Calculations on tetragonal Al2 Ga4 P3 Sb3 in P-4m2 with GGA-PBE (remark: doubtful: the gap is so narrow that the bands may be inverted) yield a directional harmonic mean hole mass ⟨1/m_h*⟩⁻¹ of 0.096 m_0.

With revPBE, we obtain for monoclinic ordered GeS0.5Se1.5 in C2 (remark: doubtful) a directional harmonic mean hole mass ⟨1/m_h*⟩⁻¹ of 1.421 m_0.

Calculations on orthorhombic Hf1 O9 Pb3 Ti2 in Cmmm with mBJ (remark: doubtful) yield a directional harmonic mean hole mass ⟨1/m_h*⟩⁻¹ of 0.597 m_0.

Measurements on unstrained MnTiO3 (I, R-3) find an ordered moment of 4.55 μB (for Mn, neutron diffraction). Calculations on ilmenite-type manganese metatitanate (-4.5% (0001) biaxial strain) with revTPSS yield a directional harmonic mean hole mass ⟨1/m_h*⟩⁻¹ of 1.933 m_0 and a maximum site-projected spin moment of 4.294 Bohr magnetons.

With GGA-PBEsol, we obtain for tetragonal ordered Hf0.25Zr0.75O2 in P-42m (remark: doubtful) a directional harmonic mean hole mass ⟨1/m_h*⟩⁻¹ of 1.636 m_0.

Calculations on Ge6SeTe5 in Cm (+1% biaxial strain in the (001) plane) with GGA-PBEsol (remark: doubtful) yield a directional harmonic mean hole mass ⟨1/m_h*⟩⁻¹ of 0.153 m_0.

With WC, we obtain for tetragonal Al2 Lu1 O6 Y1 in P4/mmm a directional harmonic mean hole mass ⟨1/m_h*⟩⁻¹ of 0.737 m_0.

Calculations on tetragonal Al2 As3 Ga2 P1 in P-4m2 with r²SCAN yield a directional harmonic mean hole mass ⟨1/m_h*⟩⁻¹ of 0.236 m_0.

Calculations on orthorhombic Al5 As6 Ga1 in Pmm2 (+2% uniaxial deformation along [010], cell otherwise fixed) with GGA-PBEsol yield a directional harmonic mean hole mass ⟨1/m_h*⟩⁻¹ of 0.199 m_0, a strain energy of 3.620 meV atom⁻¹ and a uniaxial stress (+ tensile, − compressive) of 2.539 GPa.

With optB88-vdW, we obtain for cubic sodium monoxide in Fm-3m (+4.5% [001]/[110] shear strain) (remark: doubtful) a directional harmonic mean hole mass ⟨1/m_h*⟩⁻¹ of 1.289 m_0.

In the lab, unstrained CdTe (F-43m) shows a hole mass of 0.63 m_e. Calculations on cadmium(II) telluride (fixed HgTe cell) with GGA-PBEsol yield a directional harmonic mean hole mass ⟨1/m_h*⟩⁻¹ of 0.134 m_0.

Calculations on tetragonal Ge3 O8 Zr1 in P-4m2 with GGA-PBE (remark: doubtful) yield a directional harmonic mean hole mass ⟨1/m_h*⟩⁻¹ of 3.034 m_0.

With GGA-PBEsol, we obtain for Sn2GeSi3N8 in Pm (remark: doubtful) a directional harmonic mean hole mass ⟨1/m_h*⟩⁻¹ of 1.796 m_0.

With GGA-PBEsol, we obtain for monoclinic Al1 In3 N6 Y2 in Cm (fixed Y2Sc3AlN6 cell) (remark: doubtful) a directional harmonic mean hole mass ⟨1/m_h*⟩⁻¹ of 0.295 m_0.

With LDA, we obtain for orthorhombic Ge1 Se1 Sn1 Te1 in Pmn21 (remark: doubtful: the gap is so narrow that the bands may be inverted) a directional harmonic mean hole mass ⟨1/m_h*⟩⁻¹ of 0.181 m_0.

Calculations on GaB4N5 in R3m (+2% biaxial strain in the (10-10) plane, other dimensions held) with r2SCAN+rVV10 yield a directional harmonic mean hole mass ⟨1/m_h*⟩⁻¹ of 0.863 m_0.